Calculated properties

With r2SCANh, we obtain for Ag2ZnGeS4 in I-42m a calculated minimum vertical band gap of 1.699 eV. In the lab, Ag2ZnGeS4 (I-42m) shows a band gap of 2.5 eV (tetragonal).
Calculations on rhombohedral Al₅AsSb₄ in R3m, rhombohedral with mBEEF (remark: doubtful: it includes the strain energy of another functional's geometry) yield an enthalpy of formation of -0.34 eV atom⁻¹.
With DFT-LDA, we obtain for monoclinic GeBiTe₂Se in C2, monoclinic (+1% biaxial strain in the (001) plane) (remark: doubtful: the gap is so narrow that the bands may be crossed or inverted) a calculated band-gap energy of 0.10 eV.
Calculations on hexagonal TiCu₂ in P6/mmm, hexagonal with SevenNet-l3i5 (machine-learned potential) yield an enthalpy of formation of -0.12 eV atom⁻¹.
Calculations on trigonal TaTi₃C₂ in P3̄m1, trigonal with DFT (PBEsol) yield an enthalpy of formation of -0.66 eV atom⁻¹.
With r2SCAN+D4, we obtain for monoclinic Na₂LiAg₂AuC₆ in C2, monoclinic a direction-averaged hole mass mh (harmonic mean) of 2.270 mₑ.
Calculations on rhombohedral CaLaBiTe in R3m, rhombohedral with DFT (PBEsol) yield an enthalpy of formation of -1.30 eV atom⁻¹.
Calculations on monoclinic BaZrAs₂O₈ in C2/m, monoclinic with r2SCAN+rVV10 (remark: doubtful: it includes the strain energy of another functional's geometry) yield an enthalpy of formation of -2.46 eV atom⁻¹.
Calculations on tetragonal BaMgAl₃ in I4̄m2, tetragonal (-1% uniaxial strain along [100]) with optB88-vdW yield a N(E) within ~0.2 eV of EF of 0.353 states/eV per atom, an E_strain of 0.530 meV per atom and a σ (uniaxial, tension positive) of -0.703 GPa.
With AM05, we obtain for PdAuAgIn in I-4m2 an enthalpy of formation of -0.28 eV atom⁻¹.
Calculations on monoclinic Sr₄GeTeI₂ in P2/m, monoclinic with PBE0 yield a calculated band-gap energy of 1.34 eV.
With PET-OMAD-S (machine-learned potential), we obtain for BN in F-43m a speed of sound (longitudinal, polycrystalline) of 15.20 km s⁻¹, a polycrystalline transverse sound velocity of 9.782 km s⁻¹ and a Debye temperature ΘD from the average sound velocity of 1774 K. Measurements on it find a longitudinal speed of sound of 16365 m/s (cubic, polycrystal, sintered single-phase compact), a transverse speed of sound of 10780 m/s (zinc blende, average calculated from measured elastic moduli) and a Debye temperature of 1700 K (zincblende, derived from infrared spectrum, infrared spectroscopy).
Calculations on hexagonal La₃CuSnSe₇ in P6₃, hexagonal (-3% uniaxial strain along [11-20]) with r2SCAN meta-GGA yield a lowest zone-centre optic mode frequency (negative when imaginary) of 31.72 cm^-1.
Calculations on rhombohedral Cr₃Co₄Zn in R3̄m, rhombohedral with PBEsol+DMFT yield a highest long-lived on-site d-electron moment in the paramagnetic (PM) phase of 1.923 Bohr magnetons, a maximum instantaneous local moment of a d shell of 2.723 Bohr magnetons and a m*/m_band of 3.176.
Calculations on HfSSe in P3m1 (-0.8% biaxial strain in the (0001) plane) with rVV10 yield a lowest zone-centre optic mode frequency (negative when imaginary) of 18.75 cm^-1.
With AM05, we obtain for monoclinic In₂Ga₂AlAs₃P₂ in Cm, monoclinic (remark: doubtful: it includes the strain energy of another functional's geometry) an In₂Ga₂AlP₅–In₂Ga₂AlAs₅ mixing energy (Imm2 endmembers as reference) of 6.729 meV per atom.
With r2SCAN meta-GGA, we obtain for rhombohedral FeAuF₆ in R3̄, rhombohedral (+1.6% biaxial strain in the (10-10) plane) a maximum atom-resolved spin moment of 3.986 Bohr magnetons, an E_strain of 1.348 meV per atom and a mean in-plane normal stress in the tension-positive convention of 0.994 GPa.
Calculations on orthorhombic ScTi₂B₄ in Immm, orthorhombic with r2SCAN meta-GGA yield a volumetric mass density of 4.220 g/cm3, a nearest-neighbor distance averaged over all atoms of 2.059 angstrom, a cell parameter a of 3.085 angstrom, a lattice constant b of 3.374 angstrom, a unit-cell edge length c of 13.91 angstrom and a Ti-site bond length averaged over the 7 nearest neighbours of 2.395 angstrom.
With revM11, we obtain for rhombohedral Mg₃Sb₂O₈ in R3̄m, rhombohedral a calculated band-gap energy of 9.10 eV.
Calculations on tetragonal HfTiNbAu in P4mm, tetragonal with vdW-DF3-opt1 yield a V/N of 17.8 Å³ per atom.
Calculations on SbTe5 in P2/m with DFT-LDA yield a Debye temperature ΘD from the average sound velocity of 146.9 K.
With HISS, we obtain for tetragonal Cu₂ZnPbSe₄ in I4̄, tetragonal (remark: doubtful) a calculated band-gap energy of 0.55 eV.
Calculations on Mg2SeTe in P4/mmm (+1.12% shear strain between [100] and [001]) with r2SCAN meta-GGA yield a lowest zone-centre optic mode frequency (negative when imaginary) of 34.43 cm^-1.
With SevenNet-l3i5 (machine-learned potential), we obtain for tetragonal SrCa₂LaNi in P4/mmm, tetragonal (-0.75% biaxial strain in the (100) plane) a lowest zone-centre optic mode frequency (negative when imaginary) of -39.10 cm^-1.
Calculations on tetragonal K₂ScBO₄ in I4̄, tetragonal with r2SCAN meta-GGA yield a me* of 0.50 mₑ.
With vdW-DF, we obtain for trigonal Mg₃Cd₂HgS₆ in P3m1, trigonal a me* of 0.20 mₑ.
Calculations on tetragonal Ti₂Pt₂InBi in I4̄2d, tetragonal with PBEsol+DMFT yield a highest long-lived on-site d-electron moment in the paramagnetic (PM) phase of 0.039 Bohr magnetons and a maximum instantaneous local moment of a d shell of 1.607 Bohr magnetons.
Calculations on rhombohedral YFeB₂O₆ in R3̄, rhombohedral with mTASK (remark: not the ground state) yield a maximum atom-resolved spin moment of 4.354 Bohr magnetons.
With MACE-MPA-0 (machine-learned potential), we obtain for tetragonal SrCaLa₂Au in P4/mmm, tetragonal a lowest zone-centre optic mode frequency (negative when imaginary) of 17.09 cm^-1.
With DFT (PBEsol), we obtain for rhombohedral Ga₂SeS in R3m, rhombohedral a lowest zone-centre optic mode frequency (negative when imaginary) of 54.87 cm^-1.
Calculations on InGa2AlN2As2 in Pm (at 2 GPa) with DFT-LDA yield a V/N of 16.6 Å³ per atom.
With r2SCAN meta-GGA, we obtain for rhombohedral Cu₂Ni₃Sn₂ in R3̄m, rhombohedral a V/N of 13.8 Å³ per atom.